First-principles data

- divanadium phosphide (Pnma, #62): r2SCAN meta-GGA percent change of axes for 1 percent of volume (a) 0.31, percent change of axes for 1 percent of volume (b) 0.39, percent change of axes for 1 percent of volume (c) 0.30
- Pt5Co3 (Cmmm, #65): r2SCAN meta-GGA percent change of axes for 1 percent of volume (a) 0.33, percent change of axes for 1 percent of volume (b) 0.37, percent change of axes for 1 percent of volume (c) 0.31
- potarite (HgPd): r2SCAN meta-GGA percent change of axes for 1 percent of volume (a) 0.34, percent change of axes for 1 percent of volume (c) 0.33
- Rb2O2H2SeCl4 (Cmc21, #36): r2SCAN meta-GGA percent change of axes for 1 percent of volume (a) 0.41, percent change of axes for 1 percent of volume (b) 0.24, percent change of axes for 1 percent of volume (c) 0.35
- wurtz-kesterite ZnAg2SiS4: r2SCAN meta-GGA percent change of axes for 1 percent of volume (a) 0.25, percent change of axes for 1 percent of volume (b) 0.39, percent change of axes for 1 percent of volume (c) 0.34
- nisbite (nickel diantimonide): r2SCAN meta-GGA percent change of axes for 1 percent of volume (a) 0.38, percent change of axes for 1 percent of volume (b) 0.29, percent change of axes for 1 percent of volume (c) 0.33
- In2Mg4N (I41/amd, #141): r2SCAN meta-GGA percent change of axes for 1 percent of volume (a) 0.32, percent change of axes for 1 percent of volume (c) 0.36
- Zn5Ba (Cmcm, #63): r2SCAN meta-GGA percent change of axes for 1 percent of volume (a) 0.35, percent change of axes for 1 percent of volume (b) 0.30, percent change of axes for 1 percent of volume (c) 0.35
- Sr3CaSe4 (Cmmm): r2SCAN+rVV10 percent change of axes for 1 percent of volume (a) 0.33, percent change of axes for 1 percent of volume (b) 0.34, percent change of axes for 1 percent of volume (c) 0.33
- Sm2OSeF2 (P63/m, #176): r2SCAN meta-GGA percent change of axes for 1 percent of volume (a) 0.38, percent change of axes for 1 percent of volume (c) 0.24
- Sr3InRhO6 (R-3c): r2SCAN meta-GGA percent change of axes for 1 percent of volume (a) 0.37, percent change of axes for 1 percent of volume (c) 0.26
- Ba2FeInO5 (Imma): r2SCAN+U percent change of axes for 1 percent of volume (a) 0.33, percent change of axes for 1 percent of volume (b) 0.42, percent change of axes for 1 percent of volume (c) 0.25
- PdTe2 (P-3m1): r2SCAN+rVV10 percent change of axes for 1 percent of volume (a) 0.19, percent change of axes for 1 percent of volume (c) 0.61
- In3Sc9N2 (P-3m1, #164): r2SCAN meta-GGA percent change of axes for 1 percent of volume (a) 0.33, percent change of axes for 1 percent of volume (c) 0.33
- Zn3MgO4 (Cm, #8): r2SCAN meta-GGA percent change of axes for 1 percent of volume (a) 0.36, percent change of axes for 1 percent of volume (b) 0.31, percent change of axes for 1 percent of volume (c) 0.32
- ZnBa2Sb2 (Ibam, #72): r2SCAN+rVV10 percent change of axes for 1 percent of volume (a) 0.34, percent change of axes for 1 percent of volume (b) 0.33, percent change of axes for 1 percent of volume (c) 0.33
- BeCd2O3 (Cmc21, #36): r2SCAN meta-GGA percent change of axes for 1 percent of volume (a) 0.33, percent change of axes for 1 percent of volume (b) 0.26, percent change of axes for 1 percent of volume (c) 0.41
- AlCdAgTe3 (Cm, #8): r2SCAN+rVV10 percent change of axes for 1 percent of volume (a) 0.31, percent change of axes for 1 percent of volume (b) 0.37, percent change of axes for 1 percent of volume (c) 0.30
- rhombohedral CuLaO3: r2SCAN meta-GGA percent change of axes for 1 percent of volume (a) 0.35, percent change of axes for 1 percent of volume (c) 0.30
- Ruddlesden-Popper MnSr2O4: r2SCAN+U percent change of axes for 1 percent of volume (a) 0.32, percent change of axes for 1 percent of volume (c) 0.36
- In2AsP (P-4m2, #115): r2SCAN+rVV10 percent change of axes for 1 percent of volume (a) 0.34, percent change of axes for 1 percent of volume (c) 0.33
- ilmenite-type TlSbO3: r2SCAN+rVV10 percent change of axes for 1 percent of volume (a) 0.03, percent change of axes for 1 percent of volume (c) 0.93
- Bi2CoHf6 (P-62m, #189): r2SCAN meta-GGA percent change of axes for 1 percent of volume (a) 0.30, percent change of axes for 1 percent of volume (c) 0.40
- orthorhombic copper germanate (Pmma, #51): r2SCAN+rVV10 percent change of axes for 1 percent of volume (a) 0.84, percent change of axes for 1 percent of volume (b) 0.04, percent change of axes for 1 percent of volume (c) 0.12
- rhombohedral perovskite LAO: r2SCAN meta-GGA percent change of axes for 1 percent of volume (a) 0.34, percent change of axes for 1 percent of volume (c) 0.32
- ZrCuSiAs-type LaZnAsO (P4/nmm): r2SCAN meta-GGA percent change of axes for 1 percent of volume (a) 0.24, percent change of axes for 1 percent of volume (c) 0.51
- MgLaSi2 (I41/amd, #141): r2SCAN meta-GGA percent change of axes for 1 percent of volume (a) 0.36, percent change of axes for 1 percent of volume (c) 0.27
- TiAlO3 (P1, #1): r2SCAN+U percent change of axes for 1 percent of volume (a) 0.33, percent change of axes for 1 percent of volume (b) 0.37, percent change of axes for 1 percent of volume (c) 0.35